[HSE06] O vacancy with one H inside, in amorphous InAlO (cation ratio In:Al = 2:1), n = 6 electron-trap sites, EF = E_CBM (remark: a learned potential made the glass; not checked against measurements): share of sites whose stable charge is +1 = 100 %